Simulation summary

When the etch step Br2(g) → Br (held as an anion, near the surface but with no covalent bond to it) + Br (on a further Si and its neighbour Si), with the surface's Si-Si parted (the first reaction of Br2 near the Si-Si chain bond of (*Si)(*SiH)2SiBr) on (110)-oriented silicon in which every top surface atom carries one H atom (supercell cross-section 1.25 nm²) is calculated with HSE06-D3(BJ)//r2SCAN+rVV10 (remark: not checked against measurements), the initial-state adsorption energy E<sub>ad</sub> (negative for binding) is -0.36 eV and the product energy relative to the separated reactants is 0.17 eV.
We ran r2SCAN+rVV10 on the reaction Sn(NMe2)4 → Sn(NMe2)3* + NMe2* (dissociative adsorption) on wurtzite-structured ZnO(10-10) with no adsorbates (periodic surface cell, 1.34 nm²) (remark: not checked against measurements) and found that its pre-reaction adsorption energy, negative when bound is -3.60 eV and its energy of reaction from isolated reactants to product, at the best site identified is -3.93 eV.